First-principles data

amorphous InGaZnO4 generated with a cooling rate of 3 K/ps, O atom (neighbours Ga at 1.82 Å (which has 4 O), Zn at 2.03 Å (4 O), In at 2.10 Å (6 O)), quenched structure 5, no defects / r2SCAN ΔSCF (remark: not checked against measurements; a learned potential made the glass) / O 1s XPS binding energy shift vs. the mean over O atoms in the defect-free film -0.04 eV